Calculated properties

Within DFT-r2SCAN, MnY2BaHPO2F2 (space group R3m) is found to have a net magnetic moment μ of 0.00 μB/atom.